PBEsol gives the Zn5S4Te (100) surface [I-4] (d_slab = 17.4 Å) an electron affinity of 4.15 eV.
r²SCAN gives the (001) surface of Ca5Se4Te [I4/m] (9.0 Å film) an electron affinity of 2.37 eV.
HSE06 gives the (0001) face of BeO (beryllium oxide) [P6_3/m] (d_slab = 5.5 Å) an electron affinity of 1.23 eV. In the lab, BeO (P63mc) shows an electron affinity of 1.5 eV.
r2SCAN+rVV10 predicts that the In2SnO5 (001) surface [Cmcm] (d_slab = 5.2 Å) has an electron affinity of 4.45 eV.
LDA gives the Pb5S2SeTe2 (010) surface [C2/m] (d_slab = 4.4 Å) an electron affinity of 3.46 eV.
PBEsol predicts that the SrPdTe (110) surface [I4_1md] (d_slab = 4.7 Å) has an electron affinity of 3.34 eV.
HSEsol predicts that the GaAl4AsSb4 (100) surface [Imm2] (d_slab = 4.3 Å) has an electron affinity of 3.60 eV.
PBEsol predicts that the (100) face of NiSeO3 (nickel selenite) [Pnma] (d_slab = 11.7 Å) (remark: not the ground state) has an electron affinity of 6.11 eV.
r2SCAN+D4 gives a 2D sheet of gray arsenic (thickness 1 layer) an electron affinity of 3.73 eV.
HSEsol gives a sheet of GeI2 [P63mc] (4 layers) an electron affinity of 3.66 eV.
HSE12 gives a sheet of Mo2SeTe3 [P2/m] (4 layers) an electron affinity of 3.99 eV.
PBEsol+D3 gives a (001)-oriented film of CsAgCl2 (~11 Å thick, outermost Ag replaced by Na) an electron affinity of 1.70 eV.
HSE06 predicts that the Si2GeSn (100) surface [Ama2] (8.0 Å film with H-terminated surfaces) has an electron affinity of 3.32 eV.
PBEsol predicts that a 2D sheet of TaMoSe4 [Cm] (thickness 1 layer) has an electron affinity of 5.21 eV.
SG4 gives the (100) face of Cu2CdGeS4 (copper cadmium germanium sulfide) [I-42m] (d_slab = 5.5 Å) an electron affinity of 4.50 eV.
vdW-DF-cx predicts that the RbK5P2 (11-20) surface [P3m1] (d_slab = 5.7 Å) has an electron affinity of 0.60 eV.